Computed values

compound  system  functional  remark  total charge on the outer waters from IAO population analysis [e]
aqueous [Zr(C2O4)2(OH)(H2O)3]⁻  dodecahedral, singlet, ligand bound by 4 carboxyl O; ligand, in any protonation state: oxalate  ωB97M-V/SMD//B3LYP-D4 with 12 explicit outer waters  -  -0.01
[Sn(C6H4O2)2(H2O)2](aq)  octahedral, singlet, ligand bound by 4 phenolic O; ligand, in any protonation state: catecholate  ωB97M-V/SMD//B3LYP-D4 with 12 explicit outer waters  -  0.17
aqueous [As(C2O4)(OH)2]⁻  seesaw, singlet, ligand bound by 2 carboxyl O; ligand, in any protonation state: oxalate  ωB97M-V/SMD//B3LYP-D4 with 12 explicit outer waters  -  -0.22
aqueous [Bi(NO3)(OH)(H2O)5]⁺  pentagonal bipyramidal, singlet, ligand bound by 1 O; ligand, in any protonation state: nitrate  ωB97M-V/SMD//B3LYP-D4 with 12 explicit outer waters  a species may have a lower form  0.30
[Au(C2H6NO)(H2O)2]2+ in water  square planar, singlet, ligand bound by 1 alcohol O and 1 amine N; ligand, in any protonation state: ethanolamine  ωB97M-V/SMD//B3LYP-D4 with 12 explicit outer waters  -  0.55
[Fe(CH2N5)(OH)(H2O)4](aq)  octahedral, quintet, ligand bound by 1 ring N; ligand, in any protonation state: 5-aminotetrazolate  ωB97M-V/SMD//B3LYP-D4 with 12 explicit outer waters  -  -0.12
aqueous [AsO3(C2H4NO2)]²⁻  tetrahedral, singlet, ligand bound by 1 amine N; ligand, in any protonation state: glycinate  ωB97M-V/SMD//B3LYP-D4 with 12 explicit outer waters  -  -0.66
[PtCl(OH)3]²⁻ dissolved in water  singlet, square-planar structure  ωB97M-V/SMD//B3LYP-D4 with 12 explicit outer waters  -  -0.64
aqueous species Ba(C2H3O2)(H2O)8⁺  tricapped trigonal prismatic, singlet, ligand bound by 1 carboxyl O; ligand, in any protonation state: acetate  ωB97M-V/SMD//B3LYP-D4 with 12 explicit outer waters  -  0.23
[Hg(C6H5N3)(H2O)5]2+ in water  octahedral, singlet, ligand bound by 1 ring N, protonated at ring N; ligand, in any protonation state: benzotriazole  ωB97M-V/SMD//B3LYP-D4 with 12 explicit outer waters  -  0.49
[ReO3(C2H4NO2)(H2O)](aq)  octahedral, singlet, ligand bound by 1 amine N and 1 carboxyl O; ligand, in any protonation state: glycinate  ωB97M-V/SMD//B3LYP-D4 with 12 explicit outer waters  -  0.06
aqueous [Sn(HPO4)(OH)(H2O)]⁻  trigonal pyramidal, singlet, ligand bound by 1 phosphoryl O, protonated at phosphoryl O; ligand, in any protonation state: phosphate  ωB97M-V/SMD//B3LYP-D4 with 12 explicit outer waters  -  -0.38